When the neutral point defect Nᵢ in indium telluride (In₄Te₃) (R-3m) (Te-rich case, periodic cell with 28 atoms) is calculated with PBE (remark: doubtful: it includes the strain energy of another functional's geometry), the defect formation energy is 1.49 eV.

When the neutral point defect V_{Zn} in ordered Mg₀.₂₅Zn₀.₇₅O (Pm-3m) (pure-element reservoirs, 32-atom supercell) is calculated with PBE (remark: doubtful: it includes the strain energy of another functional's geometry), the defect formation energy is 4.17 eV.

When the neutral point defect Hᵢ in Ir (pure-element reservoirs, 36-atom supercell) is calculated with AM05 (remark: doubtful: it includes the strain energy of another functional's geometry), the defect formation energy is 0.73 eV.

When the neutral point defect Cuᵢ in vanadium selenide (VSe₂) (P-3m1) (Se-rich case, periodic cell with 24 atoms) is calculated with MACE-MPA-0 (machine-learned potential) (remark: doubtful: it includes the strain energy of another functional's geometry), the defect formation energy is 0.68 eV.

We ran SevenNet-l3i5+D3(BJ) (machine-learned potential) on the neutral point defect V_{Zn} in spinel ZnGa₂O₄ (Fd-3m) (pure-element reservoirs, 28-atom supercell) and found that its defect formation energy is 6.63 eV.

We ran PBE on the neutral point defect V_{Se} (next to 1 Cd and 3 Hg) in ordered Cd₀.₅Hg₀.₅Se (P3m1) (pure-element reservoirs, 36-atom supercell) and found that its defect formation energy is 1.40 eV.

When the neutral point defect Te_{Cd} in PbCdSeTe (R3m) (pure-element reservoirs, 28-atom supercell) is calculated with r2SCAN, the defect formation energy is 2.41 eV.

When the neutral point defect V_{Si} in wurtzite SiC (Si-rich case, periodic cell with 48 atoms) is calculated with PBEsol, the defect formation energy is 8.28 eV.

When the neutral point defect V_{S} (4-fold site) in covellite CuS (S-rich case, periodic cell with 36 atoms) is calculated with SevenNet-0 (machine-learned potential), the defect formation energy is 1.07 eV.

When the neutral point defect Se_{W} (site 3 of 4) in ordered WS₀.₇₅Se₁.₂₅ (P3m1) (pure-element reservoirs, 36-atom supercell) is calculated with PBE (remark: doubtful: it includes the strain energy of another functional's geometry), the defect formation energy is 5.41 eV.

We ran rVV10 on the neutral point defect V_{Te} (site 7 of 7) in GeBi₂Sb₂Te₇ (P3m1) (pure-element reservoirs, 48-atom supercell) and found that its defect formation energy is 1.46 eV.

We ran PBEsol on the neutral point defect V_{Si} (next to 2 C) in ordered Si₂.₅Ge₀.₅C₂ (Cm) (pure-element reservoirs, 30-atom supercell) (remark: doubtful: it includes the strain energy of another functional's geometry) and found that its defect formation energy is 1.12 eV.